Calculated properties

The (11-20) surface of TiSi2C3 [P3m1] (7.8 Å film) was studied in r²SCAN+rVV10, where its conduction band minimum below the vacuum level equals 3.96 eV.
Within DFT-LDA, a sheet of YZnPS [R-3m] (2 layers) is found to have a conduction band minimum below the vacuum level of 5.36 eV.
An isolated sheet of orthorhombic WSSe [#58] (2-layer stack) was studied in rev-vdW-DF2, where its conduction band minimum below the vacuum level equals 4.00 eV.
Within SCAN+rVV10, the (010) monoclinic Pb<sub>3</sub>SnS<sub>4</sub> surface [#11] (8.3 Å slab) is found to have a conduction band minimum below the vacuum level of 3.32 eV.
Within DFT (PBEsol), the (010) monoclinic In<sub>2</sub>Ga<sub>2</sub>STe<sub>5</sub> surface [#8] (6.2 Å slab) (remark: doubtful: the cells may differ in a second way, such as a distortion that only some of them made, so their differences needn't come from the stated change) is found to have a conduction band minimum below the vacuum level of 4.08 eV.
Within HSE06 hybrid DFT, the (010) orthorhombic FrZnI<sub>3</sub> surface [#36] (22.1 Å slab) is found to have a conduction band minimum below the vacuum level of 2.48 eV.
the (110) cubic Ba<sub>2</sub>CaWO<sub>6</sub> surface (8.9 Å slab) was studied in HISS+SOC, where its conduction band minimum below the vacuum level equals 2.41 eV.
the (010) orthorhombic AuGaSe<sub>2</sub> surface [#33] (4.3 Å slab) was studied in r2SCAN meta-GGA, where its conduction band minimum below the vacuum level equals 3.86 eV.
Within HSE06 hybrid DFT, the (100) orthorhombic In<sub>4</sub>GaAs<sub>4</sub>Sb surface [#44] (8.6 Å slab) is found to have a conduction band minimum below the vacuum level of 3.84 eV.
Within WC, the (010) monoclinic ordered In<sub>0.5</sub>Ga<sub>0.5</sub>S surface [#15] (11.9 Å slab) is found to have a conduction band minimum below the vacuum level of 5.18 eV.
the (100) tetragonal AuTlS<sub>2</sub> surface [#127] (3.7 Å slab) was studied in HSE06 hybrid DFT, where its conduction band minimum below the vacuum level equals 4.40 eV.
Within DFT (PBEsol), the (001) orthorhombic VAlF<sub>5</sub> surface [#71] (11.3 Å slab) is found to have a conduction band minimum below the vacuum level of 5.06 eV.
Within MS-B86bl, a neutral oxygen vacancy (V<sub>O</sub>) in a sheet of H<sub>3</sub>OBr (supercell of 35 atoms) (remark: doubtful) is found to have a conduction band minimum below the vacuum level of 2.20 eV.
Within PBEsol+D3, the (010) monoclinic ordered Bi<sub>2</sub>S<sub>2.5</sub>Se<sub>0.5</sub> surface [#12] (6.1 Å slab) is found to have a conduction band minimum below the vacuum level of 4.54 eV.
Within r2SCAN meta-GGA, the (100) tetragonal MgTl<sub>2</sub>SiTe<sub>4</sub> surface [#121] (8.3 Å slab) is found to have a conduction band minimum below the vacuum level of 4.47 eV.
Within HISS, a film, in (11-20) orientation, of InAl<sub>2</sub>NAs<sub>2</sub> (thickness ≈ 8 Å, indices referred to the ordered cell, Sb substituted for the outermost As) is found to have a conduction band minimum below the vacuum level of 3.82 eV.